crystal	space group	case	method	remark	result
amorphous In-Ga-Zn oxide (In:Ga:Zn = 2:1:1)	-	Zn atom (bonded to 4 O; 2.37 Å from the defect) at interstitial H (charge -1; as a hydroxyl; nearest metals Zn at 2.4 Å, Zn at 2.4 Å, Ga at 2.8 Å, In at 2.9 Å and Ga at 3.0 Å)	r²SCAN	such values missed their lab check; a learned potential made the glass; it may ionize in a larger cell; metals trap two of the electrons, and in HSE06 such forms are almost never as stable as charge +1	zinc-67 quadrupolar coupling C_Q 18.8 MHz; asymmetry parameter η of the electric field gradient tensor 0.31
cubic Y2O3	Ia-3	Ge on Y's site next to a vacancy of O, charge 0, spin 1/2, on the Y site with 6 O at a mean 2.28 Å, about C1 symmetry, nucleus: O with 4 Y at 2.21 to 2.35 Å, 3.86 Å from the atom with the most spin	DD-PBE0 on HSE06 geometries	this charge is never the stable one; the sign means little, as η is near 1	eQV_zz/h at the ¹⁷O nucleus 0.80 MHz
monoclinic zirconia	-	ruthenium substituting for zirconium ($\mathrm{Ru_{Zr}}$), charge -1, spin 1/2, about C1 symmetry, nucleus: O with 1 Ru at 2.00 Å and 2 Zr at 2.05 to 2.08 Å, 2.0 Å from the atom with the most spin	DD-PBE0 on HSE06 geometries	-	¹⁷O hyperfine coupling (A$_{xx}$ + A$_{yy}$ + A$_{zz}$)/3 0.12 MHz; ¹⁷O anisotropic hfi parameter (A∥ − a)/2 -4.93 MHz; eQV_zz/h at the ¹⁷O nucleus -3.58 MHz; local spin population from Voronoi analysis 0.020 electrons
cubic ordered Ga$_{0.75}$Al$_{0.25}$P	P$\bar{4}$3m, no. 215	selenium substituting for phosphorus ($\mathrm{Se_{P}}$), atomically ordered alloy, growth limit most favourable to defect formation, selenium and phosphorus chemical potentials of -1.38 and -1.04 eV, respectively, measured from the elements	r²SCAN with HSE06 band edges + a hydrogenic model with r²SCAN's band mass	not checked against measurements	defect formation energy of the 0 charge state for E$_{F}$ at the valence band edge 1.44 eV
3R-MoS2	R3m	interstitial Mn	r²SCAN+rVV10 with HSE06 band edges	a lower state may be missing	0–0 transition energy for hole capture starting from charge state +1 0.91 eV; Franck–Condon shift for hole capture at charge +1 0.06 eV; spectral width of the emission at T = 300 K (h⁺ capture, initial q = +1) 0.13 eV
short-circuited capacitor of monoclinic P21/c Hf$_{0.5}$Zr$_{0.5}$O$_{2}$ (001) between O-terminated IrO$_{2}$(100) electrodes	-	8 cation planes thick, ordered alloy, clamped to the polar phase's lattice, twofold axis a along the polar phase's long axis, rutile IrO2 strained to fit the film, abrupt single-domain model	PBEsol on r²SCAN+rVV10 geometries	the same calculation in HSE06 missed its lab check	(φ$_{n}$,top + φ$_{n}$,bottom)/2 2.03 eV; p-type SBH (average of both contacts) 1.76 eV
anatase TiO2	I41/amd	Zn on Ti's site, net spin 1 μB at charge +1 and 0 μB at charge 0	r²SCAN	the same atoms are lower as another defect; the host also self-traps holes; from an extrapolated curve; such barriers missed their lab check, and real ones can be far lower	classical barrier for hole capture at charge state 0 (configuration-coordinate diagram) 0.15 eV; Marcus barrier height for hole trapping at the defect with charge 0 0.17 eV
reaction SiH$_{4}$* + I* → SiH$_{3}$* + HI* on Si-terminated tetragonal MoSi$_{2}$(112) precovered with 5.6 I per nm²	-	1.24 nm² surface supercell	harmonic transition-state theory on r²SCAN+rVV10//rev-vdW-DF2	the same calculation in rev-vdW-DF2 missed its lab check on clean surfaces' barriers; the surface itself rearranges; the search may have missed a lower arrangement of the layer	log10 of the reverse rate coefficient in s⁻¹ per surface site at 300 °C, for unit coverages of the reacting species 3.8
gaseous WO2(OH)	-	name: hydroxodioxotungsten	binary-encounter-Bethe (BEB) theory on G0W0 levels//ωB97X-D3(BJ)	not checked against measurements	total electron impact ionisation cross-section at 10 eV 0.0223 Å²; total electron impact ionisation cross-section at 12 eV 0.190 Å²; total electron impact ionisation cross-section at 15 eV 1.06 Å²; total electron impact ionisation cross-section at 20 eV 3.12 Å²; total electron impact ionisation cross-section at 30 eV 6.01 Å²; total electron impact ionisation cross-section at 50 eV 8.66 Å²
anatase TiO$_{2}$ (101) (bulk I41/amd, free-standing slab, 6 cation layers)	-	2×1 in-plane supercell, bare slab, 1 Ta replacing Ti plus 1 N replacing O in a 39 Å² cell, dopants in the topmost cation layer	r²SCAN+rVV10	not checked against measurements	dopant-induced mean bond-vector change of cation layer 1 (layers counted from the face near the dopants) 0.07 Å; dopant-induced mean bond-vector change of cation layer 2 (layers counted from the face near the dopants) 0.05 Å; dopant-induced mean bond-vector change of cation layer 3 (layers counted from the face near the dopants) 0.02 Å; dopant-induced mean bond-vector change of cation layer 4 (layers counted from the face near the dopants) 0.01 Å; dopant-induced mean bond-vector change of cation layer 5 (layers counted from the face near the dopants) 0.01 Å; dopant-induced mean bond-vector change of cation layer 6 (layers counted from the face near the dopants) 0.00 Å
adsorbate-free Cu(100)	-	C atom (bonded to H and 2 C, and to Cu of the surface; one of 5 alike) of intact adsorbed aniline, adsorbed at an areal density of 0.99/nm²	r²SCAN ΔSCF on r²SCAN+rVV10 geometries	not checked against measurements	core-level C 1s binding-energy shift (relative to C bonded to H and 2 C in gaseous aniline, a mean over 5 such atoms, after adding the adsorbate-free surface's work function) -0.58 eV; initial-state part of the C 1s shift (relative to C bonded to H and 2 C in gaseous aniline, a mean over 5 such atoms, after adding the adsorbate-free surface's work function) 2.29 eV; final-state (screening) part of the C 1s shift (relative to C bonded to H and 2 C in gaseous aniline, a mean over 5 such atoms, after adding the adsorbate-free surface's work function) -2.87 eV
aluminum nitride	-	hydrogen interstitial defect paired with titanium substituting for aluminum ($\mathrm{H_{i}}$–$\mathrm{Ti_{Al}}$), charge -1, spin 1/2, about Cs symmetry, nucleus: Al with 4 N at 1.85 to 1.91 Å, 3.25 Å from the atom with the most spin, mean of 2 alike	HSE	the isotropic part lacks core polarization	²⁷Al principal hyperfine constant A$_{ii}$ (smallest in magnitude) 2.05 MHz; principal ²⁷Al hyperfine coupling of second-largest magnitude 2.80 MHz; principal ²⁷Al hyperfine coupling of largest magnitude 4.09 MHz
amorphous indium-zinc oxide (1:5 In:Zn)	-	In atom (bonded to 5 O; 3.59 Å from the defect) at an O vacancy (charge 0; the missing O was bonded to 4 Zn; nearest metals Zn at 1.6 Å, Zn at 1.7 Å, Zn at 1.8 Å, Zn at 2.0 Å and Zn at 3.4 Å)	r²SCAN	not checked against measurements; a learned potential made the glass; with the core hole its sign may differ	initial-state chemical shift of the In 1s binding energy from its mean in the defect-free film -0.19 eV; In 1s binding energy shift without final-state effects, relative to the same atom in the absence of the defect -0.11 eV
bare Ag(111) substrate	-	ordered monolayer of the phosphonic acid C18H39O3P (R-PO(OH)2 → RPO3* + H2, R = octadecyl), molecular coverage 4.63 nm⁻², 1 per periodic cell	rev-vdW-DF2	-	gauche defect count of the molecular tails 0 per cell; mean molecule–substrate bond count 7 per molecule; mean O_ads–Ag_surf bond length 2.40 Å
4H-SiC(0001) with a monolayer of H (one on each outermost Si atom)	-	etch step (*C)3Si• + PF5(g) → (*C)3SiF + PF4(g) (the dangling bond taking F from PF5), 0.98 nm² supercell	HSE06-D3(BJ)//r²SCAN+rVV10	not checked against measurements; on the hexagonally stacked one of this polytype's two terraces	E$_{ads}$ = E(surface + reactant) − E(surface) − E(reactant) -0.26 eV; reaction energy ΔE$_{r}$ (free reactants → free products) -1.05 eV; reaction energy from separated reactants to adsorbed products -1.33 eV; E$_{des}$ of the gaseous product 0.28 eV
N$_{2}$H$_{4}$* → 2 NH$_{2}$* on CO-precovered Ru(0001) (9.8 CO/nm²)	-	1.02 nm² surface supercell	r²SCAN+rVV10//rev-vdW-DF2	the same calculation in rev-vdW-DF2 missed its lab check on clean surfaces' barriers	E$_{a}$ from the adsorbed reactant 0.91 eV; E$_{TS}$ − E(separately adsorbed products) 2.06 eV; change in transition-state energy from the clean surface, with both energies relative to the gas -0.08 eV
amorphous In-Ga-Zn-O (In:Ga:Zn = 2:3:1)	-	In atom (bonded to 5 O; to 6 O without the defect; 2.26 Å from the defect) at an O vacancy (charge +2; the missing O was bonded to 2 In, 1 Ga and 1 Zn; nearest metals In at 2.3 Å, Zn at 2.3 Å, In at 2.9 Å, Ga at 2.9 Å and Ga at 3.4 Å)	r²SCAN	such values missed their lab check, which had only other elements; a learned potential made the glass	C_Q (e²qQ/h) of ¹¹⁵In -196 MHz; asymmetry parameter η of the electric field gradient tensor 0.68
amorphous indium-gallium oxide (1:2 In:Ga)	-	Ga atom (bonded to 4 O at 1.80 to 1.87 Å) (the higher in coupling of 2 such), no defects, quench #8	LAK on r²SCAN geometries	such values missed their lab check; a learned potential made the glass	C_Q(⁷¹Ga) 15.3 MHz
homogeneous gas reaction in which GeCl$_{4}$ and BBr$_{3}$ swap ligands to yield GeBrCl$_{3}$ and BBr$_{2}$Cl	-	-	CCSD(T)//ωB97X-D3(BJ)	not checked against measurements; its basis overbinds saddles with such heavy atoms, so the barrier is probably too low	activation enthalpy ΔH‡ at 298 K for the singlet pathway from isolated reactants 108.0 kJ mol⁻¹
cubic boron nitride	F$\bar{4}$3m, no. 216	cobalt substituting for boron ($\mathrm{Co_{B}}$), N↑ − N↓ equivalent to 2 μB at q = 0 and 3 μB at q = -1	HSE	such barriers missed their lab check, and real ones can be far lower	Marcus barrier height for hole trapping at the defect with charge -1 1.21 eV
cubic gallium nitride	F$\bar{4}$3m, no. 216	As on Ga's site at the intrinsic stacking fault on (111), charge state 0	PBEsol on r²SCAN geometries	not checked against measurements; a lower structure may be missing	segregation energy E$_{seg}$ on the site near the fault with the lowest r2SCAN energy, which this method does not place lowest, negative when bound -0.049 eV
the aqueous equilibrium [Ir(H2O)6]³⁺ + C6H4N3⁻ ⇌ [Ir(C6H5N3)(OH)(H2O)4]²⁺ + H2O	-	ligand, in any protonation state: benzotriazole	ωB97M-V/SMD//B3LYP-D4 with no outer waters	this method missed its lab check; the method's mean absolute error on like measurements is 9.3 log units	decadic logarithm of the complexation constant at 25 °C 23.9; standard Gibbs energy of reaction (Δ$_{r}$G°) at 25 °C -136.6 kJ mol⁻¹
MgZnO2 (Pmc21) with Sb on 6.25% of the Zn sites (1.3×10²¹ cm⁻³)	-	ordered alloy, periodic array of neutral dopants, at the undoped r2SCAN lattice, site symmetry m, no spin-orbit coupling	LAK on r²SCAN geometries	the same calculation in HSE06 missed its lab check; another form is close in energy, and other methods may prefer it; the mass is rough, as the band is strongly mixed	optical (conductivity) effective mass of electrons 0.653 mₑ; intraband plasma frequency 1.67 eV
a-InGaZnO$_{4}$	-	O atom (of a hydroxyl; neighbours Ga at 1.91 Å (which has 4 O), Ga at 2.12 Å (5 O); H at 0.967 Å; 0.97 Å from the defect) at interstitial H (charge -1; as a hydroxyl; nearest metals Ga at 2.6 Å, Ga at 2.7 Å, In at 2.9 Å, Ga at 3.0 Å and Ga at 3.4 Å)	HSE06 ΔSCF on r²SCAN geometries	a learned potential made the glass; metals trap two of the electrons, and in HSE06 such forms are almost never as stable as charge +1; includes a lasting rearrangement of the glass; without the cell's charged background, about 0.2 eV higher per unit of positive charge	core-electron binding energy shift ΔCEBE of O 1s from the O mean in the defect-free film 1.34 eV